DFT results

With hybrid DFT (HSE06), we obtain for Ba₃Pt₃AlZn₂In₃ [Cm] (remark: doubtful) an alloy formation enthalpy from the R3m parent compounds BaPtZnIn and BaPtAlIn of -9.078 meV/atom.